Calculated properties

When CsFeMo2O8 (space group #147) is calculated with r2SCAN+SOC, the μ_orb of Fe (spins ∥ [−0.09 −0.10 1]) is 0.011 μB and the μ_orb of Fe (spins ∥ [1 −0.08 0.01]) is 0.011 μB.